## LaIrSn3 [I4mm], (100) facet, d_slab = 11.9 Å
r2SCAN+SOC results
surface formation energy: 0.80 J m⁻²

## Sc2In2GaN5 [C2/m]
PET-OMat-S+D3(BJ) (machine-learned potential) results
formation energy: -0.79 eV/atom

## Ba2Si3O8 [P21/c]
HSEsol results
computed direct band gap: 6.193 eV

## Bi3InS6 [P2_1/m], (010) facet, d_slab = 4.0 Å
DFT-PBEsol results
surface formation energy: 0.29 J m⁻²

## TeAsI [P2_1/m], freestanding sheet, 4 ML
HSE06+D3 results
computed band-gap energy: 1.39 eV

## KBH4 [P4_2/nmc], (100) facet, d_slab = 11.6 Å
PBEsol+D3(BJ) results
remark: doubtful: it includes the strain energy of another functional's geometry
surface formation energy: 0.37 J m⁻²

## SrPtPoO6 [P312]
PET-MAD-S 1.6 (machine-learned potential) results
remark: without LO-TO splitting
top zone-centre optical mode: 634 cm^-1

## Ta8Pb [I4/mmm]
DFT (r2SCAN) results
remark: doubtful: the cell's symmetry or starting geometry may have kept it from a lower structure
DOS near EF (about ±0.4 eV): 0.891 states/eV per atom

## PdBiSe [P213], (001) surface, 6.4 Å film
r2SCAN+SOC results
VBM depth below vacuum: 4.78 eV

## NbPt2 [Immm], substitutional Pb impurity at the Nb site (Pb_Nb), 1 out of 9
hybrid DFT (HSE06) results
DOS near EF (about ±0.4 eV): 0.465 states/eV per atom

## AsS2 [P2_1], substitutional Fe impurity at the S site (Fe_S) (site 4 of 8), 1 out of 16
DD-RSH-CAM results
remark: doubtful: the cells may be in different spin or electronic states, so their differences needn't come from the stated change
computed widest gap in the density of states around EF: 0.926 eV
computed energy separation between the highest filled and lowest empty states: 0.432 eV
highest spin moment of any atom: 3.434 Bohr magnetons

## TaWSi4 [C2/m], substitutional Bi impurity at the Si site (Bi_Si) (next to 5 Si, 4 Ta and 1 W), 1 out of 24
r2SCAN+SOC results
DOS near EF (about ±0.4 eV): 0.231 states/eV per atom

## SrLaGaO4 [I4mm], (100) facet, d_slab = 5.8 Å
DFT-PBEsol results
VBM depth below vacuum: 4.31 eV

## Al2BP2As [I-4m2], (100) surface, 9.1 Å film
hybrid DFT (HSE06) results
CBM depth below vacuum: 4.81 eV

## Co2GaSn3 [Fmm2]
DFT (LDA) results
remark: doubtful: it includes the strain energy of another functional's geometry
formation energy: -0.09 eV/atom

## MgCd2SeTe2 [P1], Sb substituting for Se (next to 2 Cd and 2 Mg), 1 in 6
DFT-PBEsol results
remark: doubtful: the moment doesn't fit the electron count, so bands are partly filled on this k-mesh
computed widest gap in the density of states around EF: 0.570 eV
computed energy separation between the highest filled and lowest empty states: 0.000 eV

## Lu5Sn3O [Fmmm], neutral missing Lu atom (v_Lu) (site 1 of 3), vs. pure elements, 36 atoms/cell
hybrid DFT (HSE06) results
remark: doubtful: it includes the strain energy of another functional's geometry
formation energy: 1.78 eV

## Zn3S2Te [Cc], P substituting for S (site 1 of 2), 1 in 12
DFT (r2SCAN) results
remark: doubtful: the moment doesn't fit the electron count, so bands are partly filled on this k-mesh
total spin moment ms of the cell: 0.861 Bohr magnetons
highest spin moment of any atom: 0.137 Bohr magnetons

## Sc3TiIr4 [P4/mmm], (110) facet, d_slab = 10.9 Å
r2SCAN+SOC results
DOS near EF (about ±0.2 eV): 0.633 states/eV per atom

## K2Hg2AsSb [P3m1]
vdW-DF3-opt2 results
remark: doubtful: it includes the strain energy of another functional's geometry
formation energy: -0.36 eV/atom

## YSc4In2N7 [C2/m]
DD-r2SCANH results
computed widest gap in the density of states around EF: 2.033 eV
computed energy separation between the highest filled and lowest empty states: 2.033 eV

## Ti3Co2Al3 [P-62m], neutral Ti-on-Co antisite (Ti_Co), 24-atom host supercell
r2SCAN+rVV10 results
DOS near EF (about ±0.4 eV): 0.743 states/eV per atom

## Ir3Pt [R-3m], (11-20) facet, d_slab = 8.2 Å
DFT (r2SCAN) results
surface formation energy: 2.80 J m⁻²

## GeSb4STe6 [P-3m1], substitutional Bi impurity at the Sb site (Bi_Sb) (next to 6 Te), 1 out of 12
hybrid DFT (HSE06) results
computed widest gap in the density of states around EF: 0.459 eV
computed energy separation between the highest filled and lowest empty states: 0.459 eV